DFT results

Crystal & Symmetry & Case & Functional & Remark & Result \\
\hline
tetragonal MgZnSe₂ & P4̄m2 & C_Zn, alloy with an ordered atomic arrangement & DD-RSH-CAM & - & spectral width of the emission at T = 300 K (h⁺ capture, initial q = 0) 0.52 eV \\
orthorhombic MgZnO₂ & Pmc2₁ & Cu_Zn, alloy with an ordered atomic arrangement & HSE06 & this method missed its lab check on levels & free-to-bound emission linewidth at 300 K (electron capture in charge state +1) 0.64 eV \\
tetragonal GaAlSb₂ & P4̄m2 & Ru_Ga, alloy with an ordered atomic arrangement & HSE06 & - & free-to-bound emission linewidth at 300 K (electron capture in charge state +1) 0.22 eV \\
cubic Ga₃AlP₄ & P4̄3m & B_P, alloy with an ordered atomic arrangement & DD-RSH-CAM & - & free-to-bound emission linewidth at 300 K (electron capture in charge state -1) 0.31 eV \\
rhombohedral YOF & R3̄m & Se_O & DD-RSH-CAM & a charge may not be stable; the carriers may be the host's own & spectral width of the emission at T = 300 K (h⁺ capture, initial q = -1) 0.71 eV \\
zircon (ZrSiO₄) & - & Pt_Si & HSE06 & - & free-to-bound emission linewidth at 300 K (electron capture in charge state 0) 0.84 eV \\
cubic InAl₃P₄ & P4̄3m & Ir_Al, alloy with an ordered atomic arrangement & HSE06 & - & free-to-bound emission linewidth at 300 K (electron capture in charge state +1) 0.23 eV \\
zinc-blende ZnS & F-43m & P on Zn's site & DD-RSH-CAM & - & spectral width of the emission at T = 300 K (h⁺ capture, initial q = 0) 0.57 eV \\
luzonite-type Ga₃AlAs₄ & - & Mo_Al, alloy with an ordered atomic arrangement & DD-RSH-CAM & - & free-to-bound emission linewidth at 300 K (electron capture in charge state +1) 0.25 eV \\
rutile MgF₂ & P4₂/mnm & vanadium substitutional on Mg & HSE06 & this method missed its lab check on levels & spectral width of the emission at T = 300 K (h⁺ capture, initial q = 0) 0.83 eV \\
orthorhombic Si₂CN₄ & Aea2 & Cr_Si & DD-RSH-CAM & this method missed its lab check on levels & free-to-bound emission linewidth at 300 K (electron capture in charge state 0) 0.91 eV \\
MgAl₂O₄ spinel & Fd3̄m & Pt_Mg & DD-RSH-CAM & - & free-to-bound emission linewidth at 300 K (electron capture in charge state +1) 0.80 eV \\
alpha-Ga2O3 & R-3c & Rh on Ga's site & HSE06 & - & free-to-bound emission linewidth at 300 K (electron capture in charge state +1) 0.62 eV \\
HfZrO₄ & P2₁ & Feᵢ, alloy with an ordered atomic arrangement & HSE06 & a lower state may be missing; this method missed its lab check on levels & spectral width of the emission at T = 300 K (h⁺ capture, initial q = +1) 0.63 eV \\
wurtzite AlN & P6₃mc & B_Al & DD-RSH-CAM & - & free-to-bound emission linewidth at 300 K (electron capture in charge state +1) 0.77 eV \\
rhombohedral AlF₃ & - & vanadium substitutional on Al & DD-RSH-CAM & this method missed its lab check on levels & free-to-bound emission linewidth at 300 K (electron capture in charge state +1) 1.03 eV \\